DFT results

HSE06 on r2SCAN+rVV10 geometries run on polar orthorhombic (Pca21) Hf0.5Zr0.5O2 with Ge on 6.25% of the cation sites, (111) film at -2% biaxial strain, one quasi-random Hf15Zr15Ge2O64 cell, uniform polarization reversal with the polar and spacer layers swapping roles (remark: not checked against measurements) finished: polarization switching barrier = 13.4 meV per formula unit
r²SCAN run on wurtzite Ga0.75Sc0.25N doped with 8.33% Gd on the cation sites, stress-free, one quasi-random Ga32Sc12Gd4N48 cell, uniform polarization reversal through the layered hexagonal structure (remark: not checked against measurements) finished: polarization switching barrier = 239.7 meV per formula unit, end-point energy difference of the switching path (final minus initial) at fixed dopant arrangement = 8.8 meV per formula unit
LDA run on polar orthorhombic (Pca21) HfO2 with Mg on 3.12% of the cation sites and compensating vacancies on 1.56% of the O sites, stress-free, one quasi-random Hf31MgO63 cell, uniform polarization reversal with oxygen crossing the cation planes, through Pbcm (remark: not checked against measurements) finished: polarization switching barrier = 159.0 meV per formula unit, end-point energy difference of the switching path (final minus initial) at fixed dopant arrangement = 0.0 meV per formula unit, Ps = ΔP/2 along the c axis = 66.3 μC/cm2
HSE06 on r2SCAN+rVV10 geometries run on wurtzite Al0.83Sc0.17N doped with 33.3% Ga on the cation sites, stress-free, one quasi-random Al24Ga16Sc8N48 cell, uniform polarization reversal through the layered hexagonal structure (remark: not checked against measurements) finished: polarization switching barrier = 250.4 meV per formula unit